DFT results

## Mg8Pt2Ni (C2/m), (110) surface plane, 8.5 Å film
DFT (PBEsol) results
N(E) within ~0.2 eV of EF: 0.430 states/eV per atom